DFT results

We ran PBEsol on the band of the antisymmetric Al-F stretch of F bonded to two Al (mixed with the motion of the slab's own bonds; skeletal bend at Al bonded to three F and three O; the lower in wavenumber of 2 such; 8 modes per cell) on fluorinated α-Al2O3(0001), with 15.3 bridging F per nm² (cell covering 1.4 square nanometres) (remark: not checked against measurements; less sure, as it couples to atoms that were held) and found that its out-of-plane IR intensity per cell is 0.0 km/mol.

We ran DD-PBE0 on HSE06 geometries on B on C's site next to a vacancy of C in 4H-SiC [P63mc] (4H polytype, charge 0, spin 1/2, on the quasi-cubic site of C and the quasi-cubic site of C, about C1 symmetry, nucleus: Si with 3 C at 1.85 to 1.91 Å, with the most spin) (remark: the isotropic part lacks core polarization) and found that its A_iso(²⁹Si) is -174 MHz and its ²⁹Si anisotropic HFCC A_aniso (A∥ = A_iso + 2A_aniso) is -23.6 MHz.

When an O atom (bonded to 2 In and 2 Zn at 2.03 to 2.20 Å) in In-Ga-Zn oxide (amorphous, 1:1:2 metal atomic ratio) (sample 4, generated by quenching, no defect introduced) is calculated with LAK on r2SCAN geometries (remark: such values missed their lab check; a learned potential made the glass; the sign means little, as η is near 1), the ¹⁷O NMR quadrupolar coupling parameter C_Q is 1.57 MHz.

We ran ωB97X-D3(BJ) on the pre-reactive complex for the oxidative addition reaction RhCl(PF₃) + SiH₂Cl₂ → Rh(SiH₂Cl)Cl₂(PF₃) in the gas phase (2S+1 = 3) and found that its entropy with respect to the infinitely separated reactants (298 K, 1 bar) is -164.3 J/(mol K), its rhodium–hydrogen interatomic distance for the additional bond joining the reactants is 1.88 Å, its MBO of the extra Rh–H bond between the two reactants is 0.29, its Hirshfeld fragment charge (first reactant) is -0.08 e and its fragment spin population of reactant 1 is 1.74.

We ran ωB97M-V//ωB97X-D3(BJ) on the gas-phase dissociative ionization e⁻ + Zn(CH2Ph)Cl → Zn(CH2Ph)⁺ + Cl + 2 e⁻ (remark: not checked against measurements) and found that its Eth (thermochemical, 0 K) is 11.39 eV.

When Co(tmeda)Cl2 adsorbed on Co/Si-terminated CoSi(100) precovered with 14.1 Si per nm² (1.56 nm² cell, tmeda: tetramethylethylenediamine) is calculated with r2SCAN+rVV10//rev-vdW-DF2 (remark: the same calculation in rev-vdW-DF2 missed its lab check on clean surfaces; the surface itself rearranges; an adsorbed state may be short-lived; the slab's lower magnetic state isn't used), the Ead (negative = bound) is -1.44 eV.

When an O atom (bonded to 2 In and 1 Ga; 2.73 Å from the defect) at interstitial H (charge +1; as a hydroxyl; nearest metals In at 2.7 Å, In at 2.7 Å, Ga at 2.8 Å, In at 2.8 Å and In at 2.9 Å) in non-crystalline In-Ga oxide of metal composition In:Ga = 1:1 is calculated with r2SCAN (remark: such values missed their lab check; a learned potential made the glass; includes a lasting rearrangement of the glass), the ¹⁷O NMR quadrupolar coupling parameter C_Q is 5.11 MHz and the asymmetry parameter of the nuclear quadrupole interaction is 0.49.

We ran harmonic transition-state theory on rev-vdW-DF2 on RuH₂(PF₃)* → RuH₂* + PF₃* on Ru/Si-terminated RuSi(110) with the CsCl structure (remark: this method missed its lab check on barriers; no saddle was found on the path) and found that its log10(kf/s⁻¹) at 200 °C is 6.7, its log10(kf/s⁻¹) at 300 °C is 8.0, its log10(kf/s⁻¹) at 400 °C is 8.8 and its log10(k_rev/s⁻¹) at 300 °C, per site at unit coverages is 9.1.

We ran RPBE//rev-vdW-DF2 on cyclo[CH(O)CHCHCHCHCH](ads) on Ru(10-15) (remark: the same calculation in rev-vdW-DF2 missed its lab check) and found that its formation energy (gas-phase references: H₂O, CH₄, H₂) is 7.07 eV.

We ran ωB97M-V//ωB97X-D3(BJ) on the gas-phase ligand exchange WBr5 + BH3 → WHBr4 + BH2Br (remark: not checked against measurements; strong spin-orbit coupling is left out) and found that its enthalpy change from reactants to products at 298 K is -18.4 kJ mol⁻¹, its ΔG of reaction at 100 °C and 1 bar is -27.6 kJ mol⁻¹, its ΔG of reaction at 200 °C and 1 bar is -29.8 kJ mol⁻¹, its ΔG of reaction at 300 °C and 1 bar is -31.9 kJ mol⁻¹ and its ΔG of reaction at 400 °C and 1 bar is -33.9 kJ mol⁻¹.

When the reaction C2H5S2* → C2H4S + S* + H* at a full inhibitor layer of 1,2-ethanedithiol (bound by ethanedithiol + NH2* → C2H5S2* + NH3; 3.4 per nm²) on amorphous Si₃N₄, surface groups: 4.3 NH₂/nm² + 4.3 NH/nm² (cell footprint 1.16 nm²) is calculated with optB88-vdW//r2SCAN+rVV10 (remark: r2SCAN+rVV10 missed its lab check on layers' densities and losses; its edge-sharing tetrahedra may be unusually reactive; one patch of a glass that a learned potential made; other bonds change too; the reference surface relaxed to a lower form; the slab has a lower form), the activation barrier is 2.17 eV, the reaction energy with products adsorbed is 0.88 eV, the reaction energy after desorption of the gaseous product is 1.56 eV and the reaction energy for desorption of the gaseous product is 0.69 eV.

We ran r2SCAN+rVV10 on an individual cobalt atom adsorbed on Si(111) whose outermost atoms are each terminated by one hydrogen atom (adsorbate–surface reactions permitted) (remark: this method missed its lab check; an atom lies within the surface; it reacts with the surface, and a lower structure may well be missing) and found that its Eb = E_slab + E_atom − E_slab+atom is 3.24 eV.

We ran HSE06 on r2SCAN geometries on a Ga atom (bonded to 4 O; 3.50 Å from the defect) at an O vacancy holding two H (charge +2; as one H on metal and a hydroxyl; the missing O was bonded to 2 In and 1 Ga; nearest metals Ga at 1.8 Å, In at 2.4 Å, Zn at 2.9 Å, In at 3.0 Å and In at 3.7 Å) in amorphous InGaZnO₄ quenched at 270 K/ps (remark: such values missed their lab check; a learned potential made the glass) and found that its nuclear quadrupole coupling constant C_Q of ⁷¹Ga is 23.2 MHz.

When the reaction acetone → C3H6O* (in which the surface's O-Si bond parts) on amorphous SiO₂ surface bearing 4.1 OH groups per nm² (cell footprint 1.45 nm²) is calculated with r2SCAN+rVV10 (remark: one patch of a glass that a learned potential made; the slab has a lower form), the partial charge of the reacting Si atom at the transition state from Bader analysis is 3.34 e and the partial charge of the reacting C atom at the transition state from Bader analysis is 0.87 e.

We ran r2SCAN+rVV10 on Sc/V co-doped tetragonal ZrO₂ (P42/nmc) with 9.38% Sc and 9.38% V on the cation sites (zero stress, one Zr₂₆Sc₃V₃O₆₄ special quasirandom structure (SQS)) (remark: the cell is held, and may deform if free) and found that its effective phonon frequency of the polar modes is 233 1/cm.

We ran r2SCAN on Σ3 (112)[1-10] symmetric tilt grain boundary of CsCl-structured NiAl with substitutional Ta on Ni sites (GB solute coverage = 2.49 atoms nm⁻²) and found that its nearest-neighbour Ta–Al spacing (minimum) is 2.53 Å, its nearest-neighbour Ta–Ni spacing (minimum) is 2.73 Å, its Q_Bader of solute Ta is -1.07 e and its change in grain boundary normal expansion with respect to the clean boundary is 0.17 Å.